Simulation summary

With DFT (LDA), we obtain for a bilayer of α-In2Se3-type In2S3 (fourfold side down) on α-In2Se3-type In2S3 (fourfold side up) in AcBbA CbBaC stacking (stacking listed bottom to top, anions in uppercase) (remark: not checked against measurements; a layer's own planes slip at some shifts, so it may keep its form only by symmetry) an energy relative to AcBbA BaAcB stacking of -0.88 meV per unit cell, a vertical separation between the closest atomic planes of neighboring layers of 2.775 angstrom, an interlayer C-mode frequency (rigid-layer approximation) of 16.6 cm-1 and an interlayer breathing mode of rigid layers of 24.5 cm-1. Calculations on a bilayer of α-In2Se3-type Ga2Se3 (fourfold side down) on α-In2Se3-type Ga2Se3 (fourfold side up) in AcBbA CbBaC stacking (sites lettered from the bottom, anions in capitals) with r2SCAN+rVV10 (remark: not checked against measurements) yield an energy relative to AcBbA BaAcB stacking of -0.93 meV per unit cell, a vertical separation between the closest atomic planes of neighboring layers of 3.283 angstrom and an interlayer breathing mode of rigid layers of 21.3 cm-1. With rev-vdW-DF2, we obtain for a bilayer of α-In2Se3-type Ga2S3 (fourfold side down) on α-In2Se3-type Ga2S3 (fourfold side up) midway between AcBbA BaAcB and AcBbA CbBaC stacking (stacking listed bottom to top, anions in uppercase) (remark: not checked against measurements; sensitive to the choice of valence shells) an energy relative to AcBbA BaAcB stacking of 12.81 meV per unit cell and a vertical separation between the closest atomic planes of neighboring layers of 3.250 angstrom.